We ran PBE on Mn substituting for Ru (site 3 of 4) in Ru4Ir (P-3m1) (12.5% Mn) and found that its DOS near E_F (about ±0.4 eV) is 0.931 states/eV per atom.